PBEsol on HSE06 geometries gives an Os substitutional on Al in wurtzite AlN in P6₃mc (charge +3, spin 1, about C3v symmetry, nucleus: Al with 4 N at 1.86 to 2.01 Å, 3.23 Å from the atom with the most spin, mean of 3 alike) a ²⁷Al quadrupolar coupling constant of 11.0 MHz and a local spin population from Voronoi analysis of 0.015 electrons.